r²SCAN+rVV10//rev-vdW-DF2 predicts that the reaction SiN(CH3)2* → N(CH3)2* + Si* on Si-terminated hexagonal MoSi2(10-11) (remark: not checked against measurements) has a reaction energy with each species adsorbed separately of -0.04 eV. r2SCAN meta-GGA gives an In atom (bonded to 6 O; 3.54 Å from the defect) at an O vacancy holding one H (charge +1; as H on metal; the missing O was bonded to 3 In and 1 Ga; nearest metals Ga at 1.9 Å, In at 2.2 Å, In at 2.4 Å, In at 2.6 Å and Zn at 3.3 Å) in reduced-density amorphous InGaZnO$_4$ (ρ = 5.53 g cm⁻³) (remark: such values missed their lab check, which had only other elements; a learned potential made the glass; includes a lasting rearrangement of the glass; the sign means little, as η is near 1) a ¹¹⁵In nuclear quadrupole coupling constant (C_Q) of -200 MHz and an EFG asymmetry parameter η of 0.93. HISS gives the V$_{Si}$–V$_{Si}$ complex in 4H-silicon carbide (at two h-type Si lattice sites, spin moment 6 μB in the -2 charge state and 5 μB in the -3 charge state, the -2 state being metastable rather than the lowest-energy form) (remark: the same atoms are lower as another defect; the spin is unsure; the pair isn't bound at some charges; such barriers missed their lab check, and real ones can be far lower) a non-radiative electron-capture barrier by Marcus theory, starting from charge state -2 of 0.58 eV. HSE06 on r²SCAN geometries gives an O atom (bonded to 1 Ga and 2 Zn; 2.43 Å from the defect) at an O vacancy holding one H (charge -1; as H on metal; the missing O was bonded to 1 In, 2 Ga and 1 Zn; nearest metals Ga at 1.6 Å, In at 1.8 Å, Ga at 2.1 Å, Zn at 2.6 Å and Zn at 3.6 Å) in amorphous In-Ga-Zn oxide (In:Ga:Zn = 1:2:1) (remark: such values missed their lab check; a learned potential made the glass; metals trap two of the electrons, and in HSE06 such forms are almost never as stable as charge +1) a C_Q (e²qQ/h) of ¹⁷O of 4.47 MHz. r²SCAN+rVV10 predicts that SrZrO$_3$ perovskite ((110) thin film at a biaxial misfit strain of -2%, Pnma symmetry, a ≤ b in pseudocubic notation) (remark: not checked against measurements; from finite fields, so perhaps 2-3% low) has an electronic contribution to the permittivity along a of 4.27, a b-axis optical permittivity of 4.27 and a high-frequency dielectric constant along c of 4.23. r²SCAN on HSE06 geometries gives Cu on Hf's site in HfZrO4 (space group Pc) (polar orthorhombic phase, Hf and Zr in alternate (001) planes, charge +2, spin 3/2, about C1 symmetry, nucleus: Zr with 7 O at 2.02 to 2.27 Å, 4.8 Å from the atom with the most spin) (remark: a lower, rearranged state exists) a net spin within the atom's Voronoi cell of -0.016 electrons. r²SCAN+rVV10 predicts that MoO2Cl2 adsorbed on bare TiN(111), ending in Ti (coverage 1.08 per nm², intact) (remark: partly dissociated, with a bond stretched by over 18%; the slab's magnetism is unchecked; the slab's magnetism is probably much exaggerated; at best metastable, as a reacted form is lower in r2SCAN+rVV10) has a sum of the net atomic Bader charges over the adsorbate of -3.12 e, a ΔΦ$_{ads}$ of 0.23 eV and a modulus of the adsorbate's Hirshfeld-projected spin magnetic moment of 0.80 μB. r2SCAN meta-GGA gives P-for-Si substitution at the (114)[1-10] symmetric tilt grain boundary in WSi$_2$ with the C11b structure (X_Si substitutional at the GB, distance to GB plane 3.5 Å, one X atom per 0.82 nm²) (remark: not checked against measurements) a segregation energy relative to a substitutional site in bulk WSi$_2$ (negative = favorable segregation) of -0.30 eV. r2SCAN meta-GGA gives an O atom (bonded to 2 In and 2 Zn; 3.40 Å from the defect) at interstitial H (charge +1; as a hydroxyl; nearest metals Zn at 2.5 Å, In at 2.5 Å, Ga at 2.6 Å, Zn at 2.7 Å and Zn at 3.0 Å) in amorphous In-Ga-Zn oxide (In:Ga:Zn = 5:1:6) (remark: not checked against measurements; a learned potential made the glass; includes a lasting rearrangement of the glass; without the cell's charged background, about 0.2 eV higher per unit of positive charge; with the core hole its sign may differ) an O 1s binding energy shift in the initial-state approximation, relative to the O mean in the pristine film of 0.43 eV and an O 1s binding energy shift without final-state effects, relative to the same atom in the absence of the defect of 0.18 eV. LAK on r²SCAN geometries predicts that an O atom (bonded to 1 In, 1 Ga and 1 Zn; 2.90 Å from the defect) at interstitial H (charge -1; as H on metal; nearest metals Ga at 1.6 Å, Zn at 1.9 Å, Ga at 2.5 Å, Zn at 3.2 Å and Zn at 3.5 Å) in amorphous phase of In-Ga-Zn-O with 1:3:6 cation stoichiometry (remark: such values missed their lab check; a learned potential made the glass; usually not the lowest form at this charge) has a C_Q (e²qQ/h) of ¹⁷O of 4.06 MHz. ωB97X-D3(BJ) predicts that gaseous TeMe(vinyl) (name: methyl(vinyl)tellurium) has a shortest Te–C bond length (central atom to ligand) of 2.082 angstrom, a longest center-to-ligand Te–C distance of 2.120 angstrom and a C–Te–C angle of 96 deg. ωB97M-V without VV10//ωB97X-D3(BJ) gives gaseous Zn(SiH3) (name: (silyl)zinc) a dipole moment of 0.66 D. HSE06 hybrid DFT predicts that a regular As-As bond with added F near the interface of Al2O3 on As-terminated In0.5Ga0.5As(001) (at a depth of 1.2 Å in In$_{0.5}$Ga$_{0.5}$As, measured from interface 1 between its upper As-terminated (001) face and Al$_2$O$_3$) (remark: one site in one model; the passivant doesn't stay bonded at the defect) has a total spin moment in charge state 0 of 1 μB, a shortest bond length of the F atom, to Al, charge state 0 of 1.812 angstrom, an atomic charge of F in the intrinsic atomic orbital basis, charge state 0 of -0.51 e and a Hirshfeld spin population of the most spin-polarized atom, As, charge state 0 of 0.63 μB. B2GP-PLYP-D3(BJ)//ωB97X-D3(BJ) predicts that the gas-phase dissociation Hf(NEtMe)4 → Hf(NEtMe)3 + NEtMe (remark: not checked against measurements) has a BDE at 0 K of 4.21 eV. DLPNO-CCSD(T)/CBS//B3LYP-D4 plus ωB97M-V/SMD solvation gives the Si–Br bond-breaking reaction between the F⁻ anion and SiH$_3$-Br with water as solvent (associative attack at 1 molar etchant, with 3 more water molecules included explicitly) (remark: this method missed its lab check) a ΔG$_{RC}$ relative to isolated reactants (T = 25 °C) of 32.3 kJ/mol, a relative Gibbs energy of the intermediate adduct (25 °C, separated reactants taken as zero) of -36.0 kJ/mol and a Gibbs free energy change from the separated reactants to the product complex at 25 °C of -53.6 kJ/mol. ωB97M-V/SMD//B3LYP-D4 predicts that the first transition state in the aqueous cleavage of the Si-H bond of Si(GeH3)2(SiH3)-H (a cluster model of SiGe) by F⁻ (3 further explicit waters, etchant at 1 mol/L, associative path; at this point: Si-F forms) has a Si-H Wiberg bond order (bond to the leaving group) of 0.92, an IAO net charge q(Si) of the central atom of 0.34 e, a leaving-hydrogen IAO charge of -0.13 e and a WBI(Si–F, forming) of 0.20. transition-state theory on optB88-vdW//r²SCAN+rVV10 (no better than guessing on published processes) gives the initial uptake of tricarbonyl(trimethylenemethane)ruthenium after the inhibitor butanal (100 Pa; a layer with a one-molecule gap in each cell wherever it stays) on clean C54-TiSi$_2$(001) relative to a-SiO$_2$ with a surface coverage of 4.1 OH nm⁻² (partial pressure of the precursor: 10 Pa) (remark: r2SCAN+rVV10 missed its lab check on sticking probabilities; first steps on ideal surfaces, not a film's selectivity; one patch of a glass that a learned potential made; the limits are for a further step that takes 1 s or no time; the reference surface relaxed to a lower form; the slab has a lower form; this approach missed its lab check on selectivity; uptake on TiSi2(001) may be too low) a lower limit of log10 of the uptake rate on TiSi$_2$(001) over that on SiO$_2$ at 250 °C of -10.1 and an upper bound of the log10 uptake-rate ratio of TiSi$_2$(001) to SiO$_2$ at 250 °C of -7.8. a collision-limit estimate on CCSD(T)//PBE0-D3(BJ) gives the gas-phase reaction [InF3]2 → 2 InF3 (remark: not checked against measurements) a log₁₀ of the upper-bound high-pressure-limit rate coefficient in s⁻¹ at 200 °C of -4.2, a log₁₀ of the upper-bound high-pressure-limit rate coefficient in s⁻¹ at 300 °C of -0.3 and a log₁₀ of the upper-bound high-pressure-limit rate coefficient in s⁻¹ at 400 °C of 2.5. r²SCAN+rVV10 gives tetragonal (P42/nmc) ZrO$_2$ doped with 6.25 at.% Si (cation basis) (epitaxially strained to the (001) plane of the polar phase at 0% biaxial strain, in its own lowest-energy orientation, single Zr$_{30}$Si$_2$O$_{64}$ SQS) (remark: the tetragonal cell is distorted, and is tetragonal only on average) a mean Z* of Si of 3.93 e, a mean Z* of Zr of 5.35 e and a mean Z* of O of -2.63 e. r2SCAN meta-GGA gives an O atom (neighbours Ga at 1.84 Å (which has 4 O), In at 2.09 Å (6 O), In at 2.13 Å (5 O); 2.52 Å from the defect) at an O vacancy holding one H (charge +1; as H on metal; the missing O was bonded to 1 In and 2 Ga; nearest metals Ga at 1.7 Å, In at 2.2 Å, Ga at 2.4 Å, Ga at 2.7 Å and Ga at 3.5 Å) in amorphous InGaO_x (In/Ga = 3/1) (remark: not checked against measurements; a learned potential made the glass; without the cell's charged background, about 0.2 eV higher per unit of positive charge; with the core hole its sign may differ) an O 1s binding energy shift in the initial-state approximation, relative to the O mean in the pristine film of -0.64 eV and an O 1s binding energy shift without final-state effects, relative to the same atom in the absence of the defect of 0.36 eV. harmonic transition-state theory on RPBE//rev-vdW-DF2 gives conversion of surface-bound cyclo[C(CC)CHCHCHCHCH] to cyclo[C(CC)CCHCHCHCH] by O adatoms, with OH* as co-product, on Mo(111) a log10(k$_f$/s⁻¹) at 200 °C, per site at unit coverages of 4.0, a log10(k$_f$/s⁻¹) at 300 °C, per site at unit coverages of 5.6, a log10(k$_f$/s⁻¹) at 400 °C, per site at unit coverages of 6.7 and a log10(k$_{rev}$/s⁻¹) at 300 °C, per site at unit coverages of 5.7. PBEsol ΔSCF on r²SCAN+rVV10 geometries predicts that a Zr atom (bonded to 3 N and 5 C, and to O of the surface) of intact adsorbed ZrCp(NMe2)3 on Ru(0001), with a quarter layer of O in hcp hollows (2×2) (coverage 0.99 per nm²) (remark: its lab check passed, but had no case like this; its calibration, in a metal, may not carry over; less sure for a transition metal in a compound) has an E$_B$(Zr 3d5/2) (E$_F$ = 0, calibrated to one experimental line) of 180.33 eV. optB88-vdW//r²SCAN+rVV10 gives the reaction MoO2Cl* + H2 → MoHO2* + HCl on hydroxylated monoclinic ZrO2(-111), with 4.5 bridging OH per nm², carrying the product of O-H* + MoO2Cl2 → O-MoO2Cl* + HCl (1.33 nm² cell) (remark: not checked against measurements; the precursor's own reaction is doubtful) an activation barrier relative to the adsorbed state of 1.80 eV, a saddle-point energy relative to the isolated reactants of 1.62 eV, a reaction energy to the adsorbed products, relative to the separated reactants of 1.42 eV, a ΔE, separated reactants → separated products of 1.64 eV and a ΔE$_{des}$ (gaseous product) of 0.21 eV. PBEsol ΔSCF on r²SCAN+rVV10 geometries gives a C atom (in C6H17HfN2O; bonded to 2 H, N and C; one of 2 alike) of the adsorbed product of the step O-Hf(NEtMe)3* + H2O → O-Hf(NEtMe)2(OH)* + HNEtMe (earlier: Hf(NEtMe)4 binds at O-H and loses NEtMe as HNEtMe) on hydroxylated α-Al2O3(0001), with 15.3 bridging OH per nm² (coverage 0.73 per nm²) (remark: not checked against measurements; the product may have lower forms) an E$_B$(C 1s) − E$_B$(C 1s of C bonded to 2 H, N and C in gas-phase Hf(NEtMe)4) of -1.32 eV.